SOGGA run on Hf3Zr2C2N3 [R3m], Ta substituting for Zr (next to 6 N), 16.7% Ta finished: density of electronic states g(E) within roughly 0.4 eV on either side of the Fermi level = 0.249 states/eV per atom